Calculated properties

| formula | symmetry | system | functional | result |
|---|---|---|---|---|
| Nb3N2 | R-3c | - | r2SCAN | unit-cell parameter a 5.262 angstrom; c 15.55 angstrom; volumetric mass density 8.196 g/cc; average nearest-neighbor distance ⟨dNN⟩ 2.139 angstrom |
| SnInSb | P3m1 | uniaxial strain ε = +0.75% along [0001] | r2SCAN | unit-cell parameter a 4.326 angstrom; c 5.484 angstrom; volumetric mass density 6.638 g/cc; average nearest-neighbor distance ⟨dNN⟩ 3.023 angstrom; minimum distance from Sn to its nearest neighbors 2.977 angstrom; maximum first-shell Sn–neighbour separation r_max 3.201 angstrom |
| W2SO5 | P4mm | - | HSE06 | unit-cell parameter a 5.164 angstrom; volumetric mass density 5.197 g/cc; average nearest-neighbor distance ⟨dNN⟩ 1.862 angstrom; maximum first-shell W–neighbour separation r_max 2.103 angstrom |
| Al5P3Sb2 | I-4m2 | - | r2SCAN | unit-cell parameter a 4.067 angstrom; c 28.75 angstrom; volumetric mass density 3.292 g/cc; average nearest-neighbor distance ⟨dNN⟩ 2.454 angstrom |